Calculated properties

At the PET-OMAD-S (machine-learned potential) level, Ti5ZrN6 (P-3m1) shows a ΔEf of -1.9 eV atom⁻¹.
According to optB88-vdW, Pb2Be2P3Sb (C2) (remark: doubtful: it includes the strain energy of another functional's geometry) has a ΔEf of 0.0 eV atom⁻¹.
At the hybrid DFT (HSE06) level, CrMgO4 (P21/c) shows a ΔEf of -1.9 eV atom⁻¹. As measured, CrMgO4 (phase not stated) has a formation enthalpy of -318.3 kcal/mol.
At the TPSS level, InYOSe2 (P4/nmm) (remark: doubtful: it includes the strain energy of another functional's geometry) shows a ΔEf of -1.9 eV atom⁻¹.
At the AM05 level, Co2B (I4/mcm) shows a ΔEf of -0.3 eV atom⁻¹.
At the DFT (PBEsol) level, Al2B2PAs3 (Cm) shows a ΔEf of -0.1 eV atom⁻¹.
At the hybrid DFT (HSE06) level, Ga2BeTe3Se (P1) shows a ΔEf of -0.5 eV atom⁻¹.
According to PET-OMat-S (machine-learned potential), ordered ScTe1.75Se0.25 (P1) has a ΔEf of -1.0 eV atom⁻¹.
At the r2SCAN+rVV10 level, CoTiO3 (R-3) shows a ΔEf of -2.5 eV atom⁻¹. In experiments on CoTiO3 (R-3), the formation enthalpy is -2.5027 eV/atom (298 K).
According to hybrid DFT (HSE06), IrV6Ge (Pm-3) has a ΔEf of -0.5 eV atom⁻¹.
At the PET-MAD-S 1.6 (machine-learned potential) level, W5V3 (Im-3m) shows a ΔEf of -0.1 eV atom⁻¹.
According to hybrid DFT (HSE06), WCo2Ni (P4/mmm) has a ΔEf of 0.5 eV atom⁻¹.
At the PET-OMat-S (machine-learned potential) level, Pd2NiTi3Ge3 (Amm2) shows a ΔEf of -0.7 eV atom⁻¹.
According to PET-OMat-S (machine-learned potential), GaRh5CoMo (Pmmm) has a ΔEf of -0.3 eV atom⁻¹.
At the WC level, InPS2Se2 (C2) shows a ΔEf of -0.3 eV atom⁻¹.
At the SevenNet-0 (machine-learned potential) level, Zn2Mg2TeS3 (Cm) shows a ΔEf of -1.0 eV atom⁻¹.
At the DFT-LDA level, Ge2Sn2TeSSe2 (Cm) (remark: doubtful: it includes the strain energy of another functional's geometry) shows a ΔEf of -0.3 eV atom⁻¹.
According to hybrid DFT (HSE06), In3PdLa (I4mm) (remark: doubtful: it includes the strain energy of another functional's geometry) has a ΔEf of -0.7 eV atom⁻¹.
According to rMS-RPBEl, NbW (Pm-3m) has a ΔEf of -0.1 eV atom⁻¹.
At the DFT (PBEsol) level, MgAgSr2 (Amm2) shows a ΔEf of -0.1 eV atom⁻¹.
According to PET-OMat-S (machine-learned potential), Ga2IrRuLu (I-4m2) has a ΔEf of -0.5 eV atom⁻¹.
According to PET-OMAD-S (machine-learned potential), ZrScP2 (R-3m) has a ΔEf of -1.5 eV atom⁻¹.
According to rSCAN, ZnY2Sb (Amm2) (remark: doubtful: it includes the strain energy of another functional's geometry) has a ΔEf of -0.9 eV atom⁻¹.
According to DFT (r2SCAN), InK3P2 (Ibam) has a ΔEf of -0.5 eV atom⁻¹.